Task: estimate the r2SCAN+rVV10 result for SnCa3F4 (No. 123).
Answer: V/N 17.4 Å³/atom

Q: What does r²SCAN give for FeHf6Sb2 (No. 189)?
A: The net magnetization is 0.16 μB/atom.

Task: estimate the r²SCAN result for Na3BO3 (P21/c).
Answer: static relative permittivity 5.9

Task: estimate the PET-MAD, harmonic (on a structure that the potential relaxed and DFT didn't) result for Cd2Mg2KAs3 (No. 115) (element: K).
Answer: lowest Γ-point optical phonon frequency from a machine-learned potential (negative if imaginary) 51 cm-1, maximum phonon frequency at Γ from a machine-learned interatomic potential (no NAC) 266 cm-1, lowest phonon frequency at cell-doubling wavevectors from a machine-learning potential (negative if imaginary) 11 cm-1, wavenumber of the largest imaginary mode from a machine-learned force field (written as negative, 0 if absent) 0 cm-1, highest phonon wavenumber calculated with a machine-learning force field 294 cm-1 and first moment of the normalised phonon DOS from a machine-learned potential 140 cm-1